First-principles data

At the DFT-r2SCAN level, Sc$_{3}$AsS$_{2}$ (Immm) shows a volume of 18.7 Å³ per atom.
At the DFT-HSE06 level, Cs$_{2}$TiAs$_{2}$O$_{6}$ (R$\bar{3}$m) shows a volume of 17.8 Å³ per atom.
According to r²SCAN+rVV10, Ti3NiN (I4/mcm) has a density of 5.58 g/cm³, an energy above competing phases of 65 meV/atom, a cohesive energy of 5.92 eV/atom and a states at Fermi level of 0.83 per eV per atom.
At the r²SCAN+rVV10 level, KSn$_{2}$I$_{5}$ (I4/mcm) shows a density-of-states mass of the electrons of 0.85 mₑ, an electron mass in the lightest direction of 0.21 mₑ, an electrons' distance to the next band at their edge of 0.64 eV, a density-of-states mass of the holes of 4.73 mₑ, a hole mass in the lightest direction of 1.41 mₑ and a hole mass in the heaviest direction of 2.50 mₑ.
At the DFT-HSE06 level, IrAsTe (Pmn2$_{1}$) shows a calculated least direct gap of 1.87 eV.
According to DFT-r2SCAN, InAlSe$_{3}$ (R3m) has a volume of 26.3 Å³ per atom.
According to r²SCAN+rVV10 with independent particles and r²SCAN+rVV10's gap, Na$_{2}$Li$_{2}$CaP$_{2}$ (R$\bar{3}$m) has an electronic permittivity by independent particles of 7.03 and a spread of the onset of absorption between polarisations of 0.13 eV.
At the DFT-r2SCAN level, CaMg3Zn2As4 (P-3m1) shows a density of 4.32 g/cm³ and a cohesive energy of 2.96 eV/atom.
According to r²SCAN+rVV10, Sn$_{2}$SiSF$_{6}$ (P1) has a density of 4.08 g/cm³, an energy above competing phases of 89 meV/atom and a cohesive energy of 4.50 eV/atom.
At the DD-RSH-CAM level, NaLiS (P4/nmm) shows a calculated band gap of 5.41 eV.
According to an independent-particle absorption spectrum (r²SCAN, shifted to HSE06's gap), Ba3CuZnSb3 (R3) has an electronic permittivity by independent particles of 10.37, a spread of the onset of absorption between polarisations of 0.16 eV, a birefringence at 1550 nm of 0.424, a refractive index at 1550 nm of 3.34 and a calculated height of the onset of absorption above the band gap of 0.49 eV.
According to r²SCAN+rVV10, K$_{2}$PdTe$_{2}$ (Immm) has a volume of 34.0 Å³ per atom.
According to PBEsol, with the gap widened to HSE06's, chalcopyrite CuGaS$_{2}$ (carriers: electrons) has an electronic permittivity with the gap widened to HSE06's of 6.8 and a static permittivity with the gap widened to HSE06's of 9.2.
According to DFT-r2SCAN, ScNiAsH (P$\bar{6}$m2) has an energy above competing phases of -23 meV/atom and a states at Fermi level of 0.23 per eV per atom.
At the r²SCAN+rVV10 level, ZnTi(BO$_{3}$)$_{2}$ (R$\bar{3}$) shows a formation energy of -2.66 eV per atom.
According to DFT-HSE06, CsNbMoO$_{6}$ (Imma) has a calculated band gap of 3.49 eV.
At the DFT-r2SCAN level, Th$_{2}$TcOs (Fm$\bar{3}$m) shows a formation energy of -0.08 eV per atom.
At the DFT-r2SCAN level, SmCu2Ge2 (I4/mmm) shows a density of 8.21 g/cm³, an energy above competing phases of -87 meV/atom and a states at Fermi level of 0.24 per eV per atom.
At the r²SCAN, for one domain at 0 K level, LaTiTaO$_{6}$ (P2$_{1}$2$_{1}$2$_{1}$) shows a size of the longitudinal piezoelectric coefficient d along c of 0.0 pC/N.
According to DFT-r2SCAN, Co$_{8}$Al$_{3}$B$_{6}$ (Cmmm) has a volume of 8.9 Å³ per atom.
According to DFT-r2SCAN, Ni2CoWO6 (R3) has a volume of 10.2 Å³ per atom.
According to DFT-r2SCAN, LaSi (Cmcm) has a density of 5.35 g/cm³, a cohesive energy of 5.11 eV/atom and a states at Fermi level of 0.462 per eV per atom. Measurements on LaSi (orthorhombic, Pnma) find a density of 5.386 g/cm³ (X-ray density).
At the DFT-r2SCAN level, Ba$_{2}$YbPt$_{2}$ (Immm) shows a volume of 30.4 Å³ per atom.
According to DFT-r2SCAN, BaBiO$_{3}$ (Pm$\bar{3}$m) has a least plasma energy over polarisations of 4.06 eV, a share of sunlight that a flat surface absorbs of 51 %, a plasmonic quality −ε1/ε2 at 633 nm of 0.00, a reflectance at 633 nm of 0.0 %, a transmittance of daylight through a film 10 nm thick of 96 % and a contrast of the reflectance between polarisations at 633 nm of 0 points.
According to r²SCAN+rVV10, Cd$_{2}$ZnTeO$_{6}$ (P$\bar{1}$) has a formation energy of -1.39 eV per atom.
According to r²SCAN+D4, Cu$_{2}$IBr (P3m1) has a calculated band gap of 1.51 eV.
According to DFT-r2SCAN, Na$_{2}$Sr(CO$_{3}$)$_{2}$ (P1) has a magnetic moment of 0.00 μB per atom.
According to the Bethe-Salpeter equation (on r²SCAN's bands), Hg$_{3}$RhSe$_{2}$F$_{5}$ (Cm) has a binding energy of the lowest singlet exciton by the Bethe-Salpeter equation of 0.967 eV and a height of the lowest singlet exciton above the lowest triplet of 541.9 meV.
According to DD-r²SCANH with spin-orbit coupling, YBiAl$_{2}$Se$_{6}$ (Pm) has a calculated band gap of 1.98 eV.
At the r²SCAN+rVV10 level, Sc$_{3}$As$_{2}$Te (P$\bar{3}$m1) shows a magnetic moment of 0.00 μB per atom.
According to DFT-r2SCAN, Be$_{2}$AuInTe$_{4}$ (I$\bar{4}$) has a volume of 27.3 Å³ per atom.
According to DFT-r2SCAN, Rb$_{2}$MoO$_{4}$ (C2/m) has a magnetic moment of 0.00 μB per atom.